First-principles data

Task: estimate the binary-encounter-Bethe (BEB) theory on Hartree-Fock orbitals with an ωB97M-V threshold result for gaseous SnH(OMe) (name: hydrido(methoxo)tin) (remark: not checked against measurements).
Answer: kiz (Maxwellian, Te = 2 eV) 4.1e-16 m³/s, kiz (Maxwellian, Te = 3 eV) 2.8e-15 m³/s, kiz (Maxwellian, Te = 5 eV) 1.5e-14 m³/s and kiz (Maxwellian, Te = 10 eV) 7e-14 m³/s

Task: estimate the binary-encounter-Bethe (BEB) theory on Hartree-Fock orbitals with an ωB97M-V threshold result for gaseous CuMe (name: methylcopper) (remark: not checked against measurements; Hartree-Fock's electronic state may differ from DFT's).
Answer: kiz (Maxwellian, Te = 2 eV) 2.5e-16 m³/s, kiz (Maxwellian, Te = 3 eV) 1.6e-15 m³/s, kiz (Maxwellian, Te = 5 eV) 8.7e-15 m³/s and kiz (Maxwellian, Te = 10 eV) 4.1e-14 m³/s

Q: What does binary-encounter-Bethe (BEB) theory on Hartree-Fock orbitals with an ωB97M-V threshold give for gaseous GaF3(PMe3) (name: trifluoro(trimethylphosphine)gallium) (remark: not checked against measurements)?
A: The kiz (Maxwellian, Te = 2 eV) is 1.1e-16 m³/s, the kiz (Maxwellian, Te = 3 eV) is 1.2e-15 m³/s, the kiz (Maxwellian, Te = 5 eV) is 1.1e-14 m³/s and the kiz (Maxwellian, Te = 10 eV) is 7.8e-14 m³/s.

Q: What does binary-encounter-Bethe (BEB) theory on Hartree-Fock orbitals with an ωB97M-V threshold give for gaseous Zn(OH) (name: hydroxozinc) (remark: not checked against measurements)?
A: The kiz (Maxwellian, Te = 2 eV) is 2.2e-16 m³/s, the kiz (Maxwellian, Te = 3 eV) is 1.4e-15 m³/s, the kiz (Maxwellian, Te = 5 eV) is 7.5e-15 m³/s and the kiz (Maxwellian, Te = 10 eV) is 3.5e-14 m³/s.